Simulation summary

F₆Ni₂Sr (P3̄1m) was studied in WC, where its maximum local spin moment equals 1.681 μ_B.
Within r2SCAN+D3(BJ)-ATM, a Va_Cd[0] center in Ba₂CdTe₃ (Pnma) (48-atom host supercell) is found to have a total spin magnetic moment of the cell of 2 μ_B and a maximum local spin moment of 0.616 μ_B.
Within HSE06, a Va_Au[0] center in AuGaNi₂ (P4/mmm) (32-atom host supercell) is found to have an electronic DOS in a window of about ±0.4 eV centered on the Fermi energy of 0.364 states/eV per atom.
Within HSE12s, N₂Ti₃Zn (P6₃/mmc) is found to have an electronic DOS in a window of about ±0.4 eV centered on the Fermi energy of 0.383 states/eV per atom.